- reaction Si2H6* → 2 SiH3* on Si-terminated IrSi(011) (axes b < a < c) precovered with 4.4 PF3 per nm², cell cross-section 1.57 nm^2: r2SCAN+rVV10//rev-vdW-DF2 (remark: the same calculation in rev-vdW-DF2 missed its lab check on clean surfaces' barriers; an adsorbed state may be short-lived; only an estimate, as no saddle converged; further bonds break past the saddle) reverse reaction barrier with respect to separately adsorbed products 2.58 eV
- the reaction RuO(cymene)* → Ru(cymene)* + O* on Ru(10-15) precovered with 8.9 O per nm², 1.69 nm² cell, cymene: p-cymene: optB88-vdW//rev-vdW-DF2 (remark: the same calculation in rev-vdW-DF2 missed its lab check on clean surfaces' barriers; the layer rearranges into a lower form than its reference; the layer has a lower arrangement that the search missed; the search may have missed a lower arrangement of the layer) reverse reaction barrier with respect to separately adsorbed products 1.04 eV
- reaction Si2H6* → 2 SiH3* on Co/Si-terminated CoSi(100) precovered with 1.9 (Cp) per nm², cell cross-section 1.56 nm^2: r2SCAN+rVV10//rev-vdW-DF2 (remark: the same calculation in rev-vdW-DF2 missed its lab check on clean surfaces' barriers; the slab's lower magnetic state isn't used) reverse reaction barrier with respect to separately adsorbed products 1.03 eV, TS energy vs. gas-phase reactant -2.09 eV
- reaction Si2H6* + F* → SiH3SiH2* + HF* on Si-terminated PtSi(011) (axes b < a < c) precovered with 5.1 F per nm², cell cross-section 1.58 nm^2: RPBE//rev-vdW-DF2 (remark: the surface itself rearranges; only an estimate, as no saddle converged) reverse reaction barrier with respect to separately adsorbed products 1.72 eV
- the reaction WBr* → W* + Br* on Si-terminated tetragonal WSi2(112) precovered with 14.5 Si per nm², 1.24 nm² cell: optB88-vdW//rev-vdW-DF2 (remark: the same calculation in rev-vdW-DF2 missed its lab check on clean surfaces' barriers; an adsorbed state may be short-lived; the barrier may be too high, as the path starts above the reactants' lowest state; the search may have missed a lower arrangement of the layer) reverse reaction barrier with respect to separately adsorbed products 0.74 eV
- BH₃(a) → BH₂(a) + H(a) on the Mo(321) surface with a preadsorbed fluorine density of 10.8 atoms/nm², cell cross-section 1.11 nm^2: RPBE//rev-vdW-DF2 reverse reaction barrier with respect to separately adsorbed products 0.32 eV, coverage-induced shift of the transition-state energy from its clean-surface value, both relative to the gas phase 1.50 eV